We ran mBEEF on LaYV2O8 (I-4) and found that its calculated band gap is 3.22 eV.

We ran PBEsol on WMo2Cr (P4/mmm) and found that its calculated band gap is 0.00 eV.

We ran HISS on BSeCl (Amm2) (+2% uniaxial strain along [010]) and found that its calculated band gap is 3.38 eV.

We ran HSE06 on SrAg5 (P6/mmm) (same cell size and shape as SrMg5) and found that its calculated band gap is 0.00 eV.

When PtZn2Au (P4/mmm) is calculated with HSE06, the calculated band gap is 0.00 eV.

When α-PbO2-type GeO2 (Pbcn) is calculated with QSGW, the calculated band gap is 5.64 eV. In experiments on GeO2 (rutile, P42/mnm), the band gap is 4.68 eV.

We ran r2SCAN+rVV10 on Zr3AgZn2 (P4/mmm) and found that its calculated band gap is 0.00 eV.

We ran sX-LDA on Ga3Al2Bi3Sb2 (C2) (biaxial ε∥ = +0.8%, (001) plane) and found that its calculated band gap is 0.00 eV.

We ran HSE06 on D022 NbPd3 (-1.5% equibiaxial strain in (110), other strain components zero) and found that its calculated band gap is 0.00 eV.

When 2H-WSe2 (+3% [11-20] uniaxial strain, lateral dimensions fixed) is calculated with r2SCAN+D3(BJ), the calculated band gap is 1.07 eV. In the lab, unstrained WSe2 (P63/mmc) shows a band gap of 1.2 eV (indirect).

When Na2LiNb3O6 (Cm) is calculated with HSE06, the calculated band gap is 2.36 eV.

We ran r²SCAN on BeS (P4/nmm) and found that its calculated band gap is 3.93 eV. In experiments on BeS (F-43m), the band gap is 5.5 eV.